Computed values

Within PET-OMat-S (machine-learned potential), Ti3C2Ge MAX phase is found to have a mean atomic volume of 12.4 Å³/atom.
Sn2Ge3SiN8 (space group Cm) (+1.5% biaxial strain in the (001) plane) was studied in DFT (PBEsol) (remark: without LO-TO splitting), where its maximum zone-center phonon frequency (no LO-TO splitting) equals 834 cm⁻¹.